## RuAl6Si2 [P31m]
PBEsol+DMFT results
long-time d-shell moment in the paramagnet (maximum over sites): 0.011 μ_B
largest instantaneous d-electron local moment: 1.329 μ_B

## Heusler TiCo2Al, Nb replacing Al (Nb_Al), 12.5% Nb
PBEsol+DMFT results
long-time d-shell moment in the paramagnet (maximum over sites): 0.435 μ_B
largest instantaneous d-electron local moment: 1.730 μ_B

## hexagonal Y6FeSn2 [#189], (10-10) surface, 7.0 Å film
PBEsol+DMFT results
long-time d-shell moment in the paramagnet (maximum over sites): 0.376 μ_B
largest instantaneous d-electron local moment: 1.915 μ_B
mass enhancement m*/m: 1.075

## FeNiAs [P-62m], Pt substituting for Ni, 1 in 9
PBEsol+DMFT results
remark: not the ground state
long-time d-shell moment in the paramagnet (maximum over sites): 1.675 μ_B
largest instantaneous d-electron local moment: 2.249 μ_B

## orthorhombic LaPdIn2 [#63], (001) surface, 7.5 Å film
PBEsol+DMFT results
long-time d-shell moment in the paramagnet (maximum over sites): 0.018 μ_B
largest instantaneous d-electron local moment: 0.705 μ_B
mass enhancement m*/m: 1.003

## Zn3MoN4 [Pmn21]
PBEsol+DMFT results
long-time d-shell moment in the paramagnet (maximum over sites): 0.049 μ_B
largest instantaneous d-electron local moment: 1.651 μ_B

## tetragonal BaLaMn2S5 [#123], neutral vacancy on the S sublattice (V_S) (site 1 of 2), 36-atom cell
PBEsol+DMFT results
remark: not the ground state
long-time d-shell moment in the paramagnet (maximum over sites): 4.285 μ_B
largest instantaneous d-electron local moment: 4.350 μ_B

## Pt2Ni [I4/mmm]
PBEsol+DMFT results
long-time d-shell moment in the paramagnet (maximum over sites): 0.372 μ_B
largest instantaneous d-electron local moment: 1.066 μ_B
mass enhancement m*/m: 1.455

## monoclinic Co2Cu5 [#12]
PBEsol+DMFT results
long-time d-shell moment in the paramagnet (maximum over sites): 0.827 μ_B
largest instantaneous d-electron local moment: 1.591 μ_B
mass enhancement m*/m: 2.207

## cubic NbCo3C4 [#221]
PBEsol+DMFT results
long-time d-shell moment in the paramagnet (maximum over sites): 0.069 μ_B
largest instantaneous d-electron local moment: 1.594 μ_B
mass enhancement m*/m: 1.188

## orthorhombic Sc2ZrCoCu2Al3 [#38]
PBEsol+DMFT results
long-time d-shell moment in the paramagnet (maximum over sites): 0.173 μ_B
largest instantaneous d-electron local moment: 1.399 μ_B
mass enhancement m*/m: 1.070

## triclinic HMnCl3 [#2], neutral vacancy on the Mn sublattice (V_Mn), 30-atom cell
PBEsol+DMFT results
remark: not the ground state
long-time d-shell moment in the paramagnet (maximum over sites): 4.856 μ_B
largest instantaneous d-electron local moment: 4.870 μ_B

## orthorhombic MnRhSi [#62]
PBEsol+DMFT results
long-time d-shell moment in the paramagnet (maximum over sites): 3.225 μ_B
largest instantaneous d-electron local moment: 3.443 μ_B

## hexagonal V2TaMoS8 [#187], Sb replacing S (Sb_S) (site 4 of 4), 1 in 24
PBEsol+DMFT results
long-time d-shell moment in the paramagnet (maximum over sites): 0.585 μ_B
largest instantaneous d-electron local moment: 1.857 μ_B

## Mo3Se3I [R-3], neutral Se-on-I antisite, 28-atom cell
PBEsol+DMFT results
long-time d-shell moment in the paramagnet (maximum over sites): 0.175 μ_B
largest instantaneous d-electron local moment: 1.740 μ_B

## cubic HfMn4Ga [#216], Li replacing Ga (Li_Ga), 1 in 4
PBEsol+DMFT results
remark: doubtful: the result may owe much to the strain of another method's geometry
long-time d-shell moment in the paramagnet (maximum over sites): 2.157 μ_B
largest instantaneous d-electron local moment: 2.849 μ_B

## tetragonal Co3CuAl2 [#99], neutral vacancy on the Al sublattice (V_Al) (next to 4 Al, 6 Co and 4 Cu), 24-atom cell
PBEsol+DMFT results
long-time d-shell moment in the paramagnet (maximum over sites): 0.673 μ_B
largest instantaneous d-electron local moment: 1.538 μ_B

## FePt5 [P4/mmm], (110) surface, 3.9 Å film
PBEsol+DMFT results
long-time d-shell moment in the paramagnet (maximum over sites): 2.868 μ_B
largest instantaneous d-electron local moment: 3.006 μ_B

## MnAu2Zn, thin (110)-oriented layer, about 9 Å thick, with Pt for the outermost Au
PBEsol+DMFT results
long-time d-shell moment in the paramagnet (maximum over sites): 4.030 μ_B
largest instantaneous d-electron local moment: 4.100 μ_B

## orthorhombic Ta4Co7IrAl4 [#38], middle pair
PBEsol+DMFT results
long-time d-shell moment in the paramagnet (maximum over sites): 0.684 μ_B
largest instantaneous d-electron local moment: 1.503 μ_B

## orthorhombic Ru3NiCu3 [#42]
PBEsol+DMFT results
long-time d-shell moment in the paramagnet (maximum over sites): 0.300 μ_B
largest instantaneous d-electron local moment: 1.583 μ_B
mass enhancement m*/m: 1.308

## hexagonal Mn4SnSb3 [#187], Pb replacing Sn (Pb_Sn), 1 in 4
PBEsol+DMFT results
long-time d-shell moment in the paramagnet (maximum over sites): 2.934 μ_B
largest instantaneous d-electron local moment: 3.201 μ_B

## hexagonal NbInS2 [#187], (11-20) surface, 4.9 Å film
PBEsol+DMFT results
long-time d-shell moment in the paramagnet (maximum over sites): 0.140 μ_B
largest instantaneous d-electron local moment: 1.661 μ_B
mass enhancement m*/m: 1.072

## ZrMn6Ge6 [P6/mmm], Ga substituting for Ge (site 2 of 3), 5.56% Ga
PBEsol+DMFT results
long-time d-shell moment in the paramagnet (maximum over sites): 1.697 μ_B
largest instantaneous d-electron local moment: 2.481 μ_B